- zirconium nitride (No. 225), freestanding (110) thin film (t = 0.65 nm), 4 atomic layers: RPBE on rescaled r2SCAN geometries (remark: not checked against measurements) energy per atom relative to the bulk crystal at 0 K 0.567 eV atom⁻¹, effective surface energy γ$_{eff}$ at 0 K (excess energy per nominal area) 2.41 J m⁻²
- bare W(110), tetrakis(dimethylamido)hafnium adsorbed on a full inhibitor layer of benzaldehyde (bound by benzaldehyde → C7H5O* + ½ H2; 2.0 per nm²), 1.48 nm² cell: optB88-vdW//r2SCAN+rVV10 (remark: not checked against measurements) molecular adsorption energy (negative if bound) -0.95 eV